When an O vacancy with added N near the interface of Al2O3 on Al0.25Ga0.75N(0001) (0.8 Å into the amorphous Al2O3 from interface 1, the Ga face, (0001), of Al0.25Ga0.75N against Al2O3) is calculated with HSE (remark: one site in one model), the total spin magnetisation in charge state +3 is 0.00 Bohr magnetons, the shortest bond length of the N atom, to N, charge state +3 is 1.245 Å, the IAO charge of the N atom, charge state +3 is -0.26 e and the maximum on-site spin moment from Hirshfeld partitioning, on N, charge state +3 is 0.15 Bohr magnetons.

We ran r2SCAN on HSE06 geometries on the point defect Pt(Al) in 2H-AlN (charge +1, spin 1, about C3v symmetry, nucleus: N with 4 Al at 1.87 to 1.90 Å, 4.79 Å from the atom with the most spin, mean of 6 alike) (remark: in a test radical the isotropic part was over 25% off the all-electron value) and found that its isotropic hyperfine parameter A_iso of ¹⁴N is 1.50 MHz and its ¹⁴N dipolar HFCC A_dip (A∥ = A_iso + 2A_dip) is 0.56 MHz.

We ran HSE on a nearest-neighbor Mg(Si)–Mg(Si) pair in 4H-SiC (on the hexagonal site of Si and the quasi-cubic site of Si, net spin 2 μB at charge 0 and 3 μB at charge -1, in a metastable form at charge -1) (remark: the spin is unsure; may be a broken-symmetry spin state; from an extrapolated curve; such barriers missed their lab check, and real ones can be far lower) and found that its classical hole-capture energy barrier from the crossing of the configuration-coordinate curves, initial charge -1 is 0.23 eV.

When Hf on Al's site in InAl3P4 in P-43m (an ordered alloy) is calculated with DD-RSH-CAM, the shortest Hf–P separation, defect charge +1 is 2.52 Å, the Hf displacement from the ideal lattice site, charge state +1 is 0.01 Å, the shortest Hf–P separation, defect charge 0 is 2.53 Å and the Hf displacement from the ideal lattice site, charge state 0 is 0.01 Å.

We ran LDA on P/N co-substituted anatase TiO₂ with 1 P on the Ti sublattice and 1 N on the O sublattice per 16 f.u. (lowest arrangement found, stress-free, space group P1, the ideal anatase cell's axes a ≤ b) (remark: the same calculation in PBEsol on the r2SCAN+rVV10 structure missed its lab check) and found that its optical dielectric constant ε_opt (E ∥ a) is 6.75, its high-frequency dielectric constant along b is 6.39 and its optical permittivity ε∞ along c is 6.09.

When SiHBr₂* → SiHBr* + Br* on W(110) is calculated with RPBE//rev-vdW-DF2 (remark: not checked against measurements), the energy change of the surface reaction, each species adsorbed on its own is -1.07 eV.

We ran HSE on Ga on Si's site next to Sb on Si's site in diamond cubic Si in Fd-3m (in its lowest form at each charge) and found that its lowest eigenvalue of the elastic dipole tensor in charge state 0 (positive for lattice expansion) is 8.5 eV, its middle principal value of the elastic dipole tensor Pij at q = 0 (positive = expands the crystal) is 9.1 eV and its maximum eigenvalue of the elastic dipole tensor Pij for q = 0 (positive = expansive) is 9.1 eV.

We ran rev-vdW-DF2 on a 4-layer stack of GaSe in AbbA BccB CaaC BccB stacking (sites lettered from the bottom, anions in capitals) (remark: not checked against measurements; sensitive to the choice of valence shells) and found that its perpendicular separation of neighbouring atomic planes across the gap between layers 1 and 2 from the bottom is 3.212 Å, its perpendicular separation of neighbouring atomic planes across the gap between layers 2 and 3 from the bottom is 3.209 Å and its perpendicular separation of neighbouring atomic planes across the gap between layers 3 and 4 from the bottom is 3.211 Å.

We ran HSE on the point defect Pb(Zn) in zinc-blende ZnSe in No. 216 (in its lowest form at each charge) (remark: not checked against measurements) and found that its change in defect formation energy at -1.5% volumetric strain under hydrostatic deformation, charge state 0 is 158 meV, its change in defect formation energy at +1.5% volumetric strain under hydrostatic deformation, charge state 0 is -153 meV, its change in defect formation energy at -2% biaxial strain in the (001) plane for charge state 0 is 168 meV, its change in defect formation energy at +2% biaxial strain in the (001) plane for charge state 0 is -182 meV, its formation energy relative to the unstrained crystal at -1% strain under [110] uniaxial stress, defect charge 0 is 40 meV and its formation energy relative to the unstrained crystal at +1% strain under [110] uniaxial stress, defect charge 0 is -48 meV.

We ran ωB97M-V/SMD//B3LYP-D4 on the aqueous cleavage of the Si-Si bond of SiH-Si at a corner of a ten-atom cage cut from silicon and capped with H, as on a (111) face (a cluster model of silicon) by water (helped by H3PO4) (3 further explicit waters, etchant at 1 mol/L, a second alternative to the lowest path found, direct path with no adduct) (remark: this method missed its lab check) and found that its overall free-energy barrier ΔG‡ (25 °C, largest climb from the reactants or any earlier minimum) is 169.0 kJ mol⁻¹.

We ran HSE on Si on La's site next to interstitial O in hexagonal La2O3 in P-3m1 (charge +2, spin 1/2, about Cs symmetry) and found that its total net spin on lanthanum atoms is 0.01 electrons, its total net spin on oxygen atoms is 0.99 electrons and its total net spin on silicon atoms is 0.00 electrons.

When substitutional Ru at the Σ5(210)[001] symmetric tilt grain boundary in fcc Cu (one Ru atom per 0.14 nm² of boundary, pulled along its normal at 0 K with the lateral lattice held, 30-site bicrystal 3.6 Å across at its narrowest with boundaries 12 Å apart, strain counted from the clean bicrystal's length, tension positive) is calculated with RPBE, the normal stress at 0% strain is -0.5 GPa, the normal stress at 3% strain is 4.3 GPa, the normal stress at 6% strain is 8.1 GPa, the normal stress at 9% strain is 10.9 GPa, the normal stress at 12% strain is 13.0 GPa and the normal stress at 15% strain is 14.5 GPa.

We ran RPBE on rescaled r2SCAN geometries on a suspended (112)-oriented film, 0.23 nm in thickness, of HfAl₃ in No. 139 (D022 structure, 1 atomic layer, 300 K, current along [11-1]) (remark: not checked against measurements; the relaxation wasn't fully converged; functionals differ widely on its moments) and found that its conductance per unit width in the ballistic limit is 3.01 G₀/nm, its ballistic Landauer conductance per cross-sectional area G/A is 0.981 ×10¹⁵ S/m², its (G_bal/A)/(G_bal/A)_bulk is 2.07 and its relative conductivity σ/σ_bulk (constant-τ approximation, same τ for both) is 1.77.

We ran r2SCAN on r2SCAN+rVV10 geometries on a C atom (in C9H24N3Zr; bonded to 2 H, N, C and Zr) of reacted Zr(NEtMe)4 (split into C9H24N3Zr (on Mo and O) and C3H8N (on Mo)) on Mo(110)-(2×1) with 0.5 ML of O in threefold hollow sites (coverage 0.55 per nm²) (remark: other products may be lower) and found that its Bader charge on C in the ground state is 0.30 e, its Bader atomic charge q(C) in the core-hole final state, hole charge counted is -0.79 e and its ΔN_Bader of the adsorbate (core-hole state minus ground state, overestimates charge transfer) is 0.50.

We ran rev-vdW-DF2 + harmonic transition-state theory on inward hopping of N at the Al termination of NiAl(100) (the most weakly bound atom of an adsorbed layer of 4.5 N atoms/nm² (3 per cell), with the others left on the surface, from its most stable site on the surface to that up to 2.15 Å deep) (remark: not checked against measurements) and found that its decadic logarithm of the 200 °C rate coefficient in s⁻¹ is -5.4, its decadic logarithm of the 300 °C rate coefficient in s⁻¹ is -2.2 and its decadic logarithm of the 400 °C rate coefficient in s⁻¹ is 0.0.

We ran r2SCAN+rVV10 on the reaction Si-N + CH3OH → Si-OCH3 + H-N of one molecule with one Si-N bond in non-crystalline SiOCN with 11 atom % H (represented by Si₄₀O₄₀N₁₈C₁₀H₁₄) (at one 1.72 Å bond picked for a low transition state, with the attacked Si bonded to 1 O and 3 N, and the leaving N to 1 H and 2 Si at angles of 116° and 116° to the bond, at the transition state) (remark: the glass is a bond-switching model; the attacked bond doesn't fully break) and found that its Bader effective charge of the Si being attacked is 3.15 e, its Bader charge q(N) of the leaving atom is -1.87 e, its Bader charge of the oxygen from the molecule is -1.31 e and its Bader charge on the transferred H atom is 0.59 e.

We ran r2SCAN+rVV10 on the reaction O-H* + O-SiMe2Cl* → (O)2SiMe2* + HCl (later ligand exchange; following O-H* + SiMe2Cl2 → O-SiMe2Cl* + HCl; the grafted Si is bonded to one O of the surface) on amorphous SiO₂ surface bearing 4.1 OH groups per nm² (1.45 nm² cell) (remark: one patch of a glass that a learned potential made) and found that its ZPE contribution to the activation energy is 0.00 eV and its ZPE correction to the reaction energy, with separated products as the final state is -0.11 eV.

We ran r2SCAN ΔSCF on r2SCAN+rVV10 geometries on a surface Ge atom (bonded to 3 Ge, and to C of the adsorbate; 0.4 Å below the adsorbate-free surface's top heavy atom; one of 2 alike) beside the adsorbed product of the step InMe2* → InMe* + Me* (earlier: InMe3 dissociates at its bond to Me) on bare Ge(100) p(2×2) surface with tilted dimers (coverage 0.78 per nm²) (remark: its lab check passed, but had no case like this; a 3p hole stands in for the 3d one; the product may have lower forms) and found that its Ge 3d5/2 binding energy (referenced to the vacuum level of the adsorbate-free surface, calibrated to one measured line) is 33.79 eV, its Ge 3d5/2 binding energy shift relative to the substrate peak is -0.01 eV, its Ge 3d5/2 BE shift from the substrate line (initial-state part only) is -0.17 eV and its Ge 3d5/2 core-level shift from the substrate line (final-state part only) is 0.16 eV.

We ran r2SCAN on HSE06 geometries on a nearest-neighbor Oᵢ–Oᵢ pair in cubic Y₂O₃ (charge +1, spin 1/2, about C1 symmetry, nucleus: O with 4 Y at 2.22 to 2.35 Å, 2.95 Å from the atom with the most spin) and found that its ¹⁷O nuclear quadrupole coupling e²Qq/h is 0.90 MHz and its Voronoi spin population of the atom is 0.024 electrons.

When gaseous AlCl2(OiPr) (name: dichloro(isopropoxo)aluminium) is calculated with binary-encounter-Bethe (BEB) theory on G0W0 levels//ωB97X-D3(BJ) (remark: this method missed its lab check), the maximum total electron-impact ionization cross section is 19.3 Å².

When an O atom (bonded to 3 Ga; 2.52 Å from the defect) at an O vacancy (charge +2; the missing O was bonded to 2 In and 2 Ga; nearest metals Ga at 1.7 Å, Ga at 2.2 Å, In at 2.5 Å, In at 2.9 Å and Ga at 3.1 Å) in non-crystalline In-Ga oxide of metal composition In:Ga = 1:5 is calculated with HSE06 on r2SCAN geometries (remark: such values missed their lab check; a learned potential made the glass; includes a lasting rearrangement of the glass), the nuclear quadrupole coupling constant C_Q of ¹⁷O is 3.78 MHz.

We ran BEEF-vdW on rescaled rev-vdW-DF2 geometries on Pd substituting for one Rh atom in the first layer of the Rh(100) surface (remark: the same calculation in rev-vdW-DF2 missed its lab check on pure metals) and found that its E_sub (Pd replacing Rh, solid Pd and Rh as references) is -0.28 eV and its solute segregation energy (zero at the corresponding site 3.7 Å deep, negative where this site is more stable) is -0.58 eV.

When the reaction OH(surface) + HF(g) → F(surface) + H2O(g) on hydroxylated, reconstructed SrO-terminated (001) surface of tetragonal SrTiO₃, with OH bridging two Sr and lattice OH, after replacing 6.6 OH per nm² by F (1.21 nm² cell) is calculated with RPA@PBEsol//r2SCAN+rVV10 (remark: not checked against measurements), the mean reaction energy between zero coverage and this coverage is -0.60 eV.

We ran HSE06-D3(BJ) on r2SCAN+rVV10 geometries on a bilayer of GaSe-type Ga2SSe (S-Ga-Ga-Se from the bottom) on GaSe in AbbA CbbC stacking (sites lettered from the bottom, anions in capitals, strained to a common lattice) (remark: not checked against measurements; sensitive to the layer spacing, which this method didn't relax) and found that its energy difference from the AbbA BaaB stacking is -4.57 meV per unit cell.

When the recoil ejection of InCl from the surface of HCl-modified (0.9 nm⁻²) reconstructed a-InGaZnO₄ surface with OH (kick along the outward normal to the group InCl as a whole, which has 5 In-O bonds to the surface and whose In lies 1.94 Å below the highest atom, 1.16 nm² cell at 0 K, one trajectory after a recoil of 10.08 eV, the departing fragment being the kicked atoms with any ligands that hung on them, less any that have broken away) is calculated with r2SCAN molecular dynamics (remark: may be off, as the trajectory didn't conserve energy well; a learned potential made the glass), the restoring force acting on the outgoing fragment, t = 176.8 fs is 1.21 eV/Å, the restoring force acting on the outgoing fragment, t = 233.8 fs is 0.22 eV/Å, the restoring force acting on the outgoing fragment, t = 285.92 fs is 0.65 eV/Å and the restoring force acting on the outgoing fragment, t = 342.76 fs is 0.80 eV/Å.

When the aqueous cleavage of the Si-N bond of SiF3-NHSiH3 (a cluster model of silicon nitride) by water (helped by H2SO4) (3 further explicit waters, etchant at 1 mol/L, its parts already together, associative path) is calculated with PBE0-D3(BJ)/SMD//B3LYP-D4 (remark: this method missed its lab check; no saddle was found, so a constrained structure stands in for it), the G_rel of the 5th TS (Si-N bond scission, T = 25 °C, referenced to separated reactants) is 16.2 kJ mol⁻¹.

When ferroelectric Pca21-phase ZrO₂ with uncompensated V_O (3.12% of O sites) ((111) film at 0% biaxial strain, Zr32O62 cell, uniform polarization reversal with the polar and spacer layers swapping roles) is calculated with r2SCAN+rVV10, the transition-state cell volume normalised by the number of cation sites is 33.83 Å3 and the calculated bandgap (at the transition state) is 1.35 eV.

When gas-phase ligand exchange between RuOF₄ and SiH₂Cl₂ to form RuOClF₃ and SiH₂ClF is calculated with CCSD(T)//ωB97X-D3(BJ) (remark: not checked against measurements), the enthalpy of reaction at 298 K is -93.5 kJ mol⁻¹.

When 5-layer MoSe₂ stacked AbA BcB AbA BcB CaC from bottom to top (sites lettered from the bottom, anions in capitals) is calculated with rev-vdW-DF2 with spin-orbit coupling (remark: not checked against measurements), the energy of the valence band top at the Gamma point measured from the vacuum level above is -5.277 eV, the wavefunction weight on layer 1 from the bottom at the valence band edge Ev is 3 %, the wavefunction weight on layer 2 from the bottom at the valence band edge Ev is 18 %, the wavefunction weight on layer 3 from the bottom at the valence band edge Ev is 30 %, the wavefunction weight on layer 4 from the bottom at the valence band edge Ev is 36 % and the wavefunction weight on layer 5 from the bottom at the valence band edge Ev is 13 %.

We ran GGA-PBEsol on chlorine atoms randomly occupying rhodium lattice sites in AlRh in No. 221 (11.8 per 100 lattice sites, or 24% of the Rh sites) (remark: the lattice partly rebuilt itself on relaxing; a cell changed shape, which a film might not allow; not fully relaxed) and found that its ρ_calc is 6.45 g/cm³ and its relative volume difference from the pristine crystal with the same number of sites (uncertain by 0.5 percentage points or more) is 11.9 %.

We ran r2SCAN+rVV10//rev-vdW-DF2 on SiH₃CH₃* → SiH₂CH₃* + H* on Co-precovered Co/Si-terminated CoSi(100) (20.5 Co/nm²) (1.17 nm² cell) (remark: the same calculation in rev-vdW-DF2 missed its lab check on clean surfaces' barriers; the energy of spin polarization is rev-vdW-DF2's; only an estimate, as no saddle converged; the slab's lower magnetic state isn't used) and found that its transition-state energy relative to the gas-phase reactant is -2.82 eV.

We ran HSE06 ΔSCF on an O atom (bonded to 3 Al at 1.83 to 1.93 Å; 4.7 Å from the defect's centre; 4.0 Å into the amorphous Al2O3 from the interface) at an O vacancy (charge +2; 0.4 Å into the amorphous Al2O3 from the interface) in a stack of amorphous Al2O3 on amorphous In3GaZn2O8 (remark: atoms' shifts narrowly missed their lab check; one small model of the interface; includes a wider rearrangement of the stack; not converged with the cell's size) and found that its core-level shift (CLS) of O 1s from its mean binding energy inside the pristine (defect-free) amorphous Al₂O₃ is 0.93 eV.